{"compound": "clean (2 × 1) Si(001) surface", "system": "band of the twist of GeH2 bonded to Ge and Si (one mode per cell) at the reacting site after the step Ge2H6(g) → Ge2H5* + H* (at neighbouring atoms of two dimers in one row (bare Si and bare Si)), slab model with a cell area of 2.4 nm²", "method": "PBEsol", "remark": "not checked against measurements; the product may have lower forms; rough, from few k-points", "I_IR per cell (in-plane, x + y) [km/mol]": 47}